Relaxed structures from a DFT study of tricarbonyl(1,3-cyclohexadiene)ruthenium adsorbed on Si(100)-(2×1), with one OH and one H on each dimer, and every OH on the same side of the row

They can include metastable forms and reference structures, such as a clean host or a free molecule. Learned potentials proposed many of the starting structures, and made any amorphous part.

A slab (C9H32O7RuSi56), relaxed in r2SCAN+rVV10 with the first 32 atoms held:
105
Lattice="10.8715 0 0 0 10.8715 0 0 0 32" pbc="T T F"
H 0.806 0.806 5.006
H 6.239 0.804 5
H 1.912 1.912 5.006
H 7.35 1.914 5
H 3.524 3.524 5.006
H 8.957 3.522 5
H 4.63 4.63 5.006
H 10.068 4.632 5
H 0.804 6.239 5
H 6.242 6.242 5.006
H 7.348 7.348 5.006
H 1.914 7.35 5
H 3.522 8.957 5
H 8.959 8.959 5.006
H 4.632 10.068 5
H 10.066 10.066 5.006
Si 0 0 5.928
Si 5.436 0 5.928
Si 2.718 2.718 5.928
Si 8.154 2.718 5.928
Si 0 5.436 5.928
Si 5.436 5.436 5.928
Si 2.718 8.154 5.928
Si 8.154 8.154 5.928
Si 4.077 1.359 7.287
Si 9.513 1.359 7.287
Si 1.359 4.077 7.287
Si 6.795 4.077 7.287
Si 4.077 6.795 7.287
Si 9.513 6.795 7.287
Si 1.359 9.513 7.287
Si 6.795 9.513 7.287
Si 8.133 0.025 8.642
Si 5.463 2.703 8.644
Si 10.849 2.738 8.644
Si 8.17 5.407 8.644
Si 2.695 5.462 8.641
Si 0.028 8.14 8.645
Si 5.411 8.176 8.644
Si 2.732 10.845 8.647
Si 1.346 1.35 9.929
Si 4.081 4.088 9.918
Si 6.782 6.783 9.92
Si 9.525 9.53 9.922
Si 6.801 1.363 10.078
Si 9.509 4.069 10.08
Si 1.369 6.805 10.079
Si 4.069 9.506 10.082
Si 2.747 2.692 11.212
Si 8.184 8.126 11.198
Si 10.858 0.014 11.288
Si 5.415 5.448 11.269
Si 8.162 2.706 11.495
Si 0.011 5.433 11.451
Si 2.724 8.15 11.505
Si 5.438 10.868 11.457
Si 6.884 9.418 12.64
Si 4.016 1.414 12.724
Si 1.446 3.988 12.655
Si 6.719 4.139 12.712
Si 9.462 6.854 12.706
Si 1.29 9.585 12.746
Si 9.569 1.299 12.817
Si 4.139 6.732 12.806
Si 4.939 3.209 13.936
Si 7.655 5.935 13.89
Si 5.984 7.681 13.949
Si 10.365 8.645 13.942
Si 2.218 0.511 13.951
Si 0.535 2.259 13.967
Si 3.189 4.881 13.953
Si 8.614 10.316 13.952
H 5.299 2.836 15.339
H 8.016 5.536 15.279
H 10.719 8.264 15.344
H 2.601 0.151 15.351
O 0.197 2.83 15.496
O 2.559 5.105 15.485
O 5.682 8.2 15.501
O 7.988 10.519 15.484
H 6.18 8.99 15.747
H 0.84 3.49 15.791
H 8.161 0.48 15.936
H 3.191 5.381 16.159
H 10.083 5.61 16.392
O 8.113 2.344 16.597
H 8.352 7.429 16.807
C 8.042 3.323 17.196
O 5.088 5.458 17.211
C 9.756 5.861 17.395
C 6.159 5.272 17.584
C 8.795 6.874 17.626
Ru 7.935 4.936 18.205
H 10.729 4.218 18.375
C 10.129 5.105 18.554
C 8.345 6.988 18.98
H 7.493 7.638 19.149
H 0.537 6.258 19.818
C 7.545 4.21 19.927
C 10.4 5.828 19.856
C 9.355 6.927 20.106
H 9.841 7.905 20.198
H 10.406 5.106 20.674
O 7.367 3.821 20.99
H 8.834 6.755 21.049

A slab (C9H32O7RuSi56), relaxed in r2SCAN+rVV10 with the first 32 atoms held:
105
Lattice="10.8715 0 0 0 10.8715 0 0 0 32" pbc="T T F"
H 0.806 0.806 5.006
H 6.239 0.804 5
H 1.912 1.912 5.006
H 7.35 1.914 5
H 3.524 3.524 5.006
H 8.957 3.522 5
H 4.63 4.63 5.006
H 10.068 4.632 5
H 0.804 6.239 5
H 6.242 6.242 5.006
H 7.348 7.348 5.006
H 1.914 7.35 5
H 3.522 8.957 5
H 8.959 8.959 5.006
H 4.632 10.068 5
H 10.066 10.066 5.006
Si 0 0 5.928
Si 5.436 0 5.928
Si 2.718 2.718 5.928
Si 8.154 2.718 5.928
Si 0 5.436 5.928
Si 5.436 5.436 5.928
Si 2.718 8.154 5.928
Si 8.154 8.154 5.928
Si 4.077 1.359 7.287
Si 9.513 1.359 7.287
Si 1.359 4.077 7.287
Si 6.795 4.077 7.287
Si 4.077 6.795 7.287
Si 9.513 6.795 7.287
Si 1.359 9.513 7.287
Si 6.795 9.513 7.287
Si 8.132 0.025 8.642
Si 5.463 2.704 8.645
Si 10.847 2.739 8.645
Si 8.17 5.408 8.645
Si 2.697 5.459 8.643
Si 0.029 8.137 8.643
Si 5.412 8.174 8.644
Si 2.733 10.845 8.644
Si 1.347 1.348 9.925
Si 4.087 4.091 9.925
Si 6.783 6.783 9.924
Si 9.521 9.523 9.917
Si 6.803 1.368 10.078
Si 9.506 4.07 10.082
Si 1.366 6.797 10.079
Si 4.07 9.505 10.079
Si 2.747 2.691 11.208
Si 8.185 8.124 11.205
Si 10.853 0.008 11.273
Si 5.426 5.447 11.283
Si 8.159 2.712 11.502
Si 0.005 5.43 11.459
Si 2.725 8.143 11.497
Si 5.441 10.87 11.45
Si 6.879 9.42 12.64
Si 4.022 1.415 12.716
Si 1.447 3.984 12.655
Si 6.723 4.143 12.744
Si 9.452 6.849 12.72
Si 1.282 9.572 12.724
Si 9.572 1.294 12.802
Si 4.141 6.736 12.808
Si 2.217 0.495 13.908
Si 4.927 3.208 13.947
Si 7.658 5.939 13.943
Si 10.362 8.648 13.937
Si 8.612 10.319 13.942
Si 0.541 2.241 13.954
Si 3.187 4.891 13.953
Si 5.982 7.689 13.957
H 2.584 0.102 15.296
H 5.281 2.832 15.35
H 8.04 5.584 15.344
H 10.706 8.28 15.346
O 0.212 2.752 15.503
O 2.601 5.143 15.493
O 5.678 8.257 15.492
O 7.959 10.542 15.465
H 0.725 3.522 15.778
H 6.298 8.954 15.751
H 2.717 6.027 15.859
H 8.571 10.847 16.145
O 2.671 8.006 16.236
H 4.732 10.771 16.436
H 2.915 1.481 17.046
C 2.417 8.759 17.066
O 10.287 0.176 17.307
C 4.717 0.271 17.464
H 5.431 1.103 17.495
C 3.334 0.796 17.777
C 0.4 10.668 17.764
H 5.355 9.112 17.916
C 5.125 10.037 18.449
Ru 2.034 9.983 18.471
H 6.036 10.321 18.99
C 2.939 1.01 19.135
H 2.303 1.831 19.443
C 4.026 9.763 19.453
C 1.121 8.777 19.644
C 3.31 10.857 20.037
H 4.178 8.895 20.086
O 0.606 8.044 20.358
H 2.969 10.861 21.066
